{"compound": "SnBi2Se2S", "space_group": "Imm2", "method": "PBE", "mean distance from S to its 6 nearest neighbours [Å]": 2.982}
{"compound": "Sn2Ge3Se2S3", "space_group": "Cm", "method": "PBEsol", "mean distance from S to its 6 nearest neighbours [Å]": 2.853}
{"compound": "Na2MgSeS", "space_group": "I2_12_12_1", "method": "PBEsol", "mean distance from S to its 6 nearest neighbours [Å]": 2.676}
{"compound": "La8O8TeSSe2", "space_group": "C2/m", "method": "PBEsol", "mean distance from S to its 6 nearest neighbours [Å]": 3.110, "mean distance from Te to its 6 nearest neighbours [Å]": 3.154}
{"compound": "Pb3Sn2S5", "space_group": "C2/m", "method": "r2SCAN", "mean distance from S to its 6 nearest neighbours [Å]": 2.957}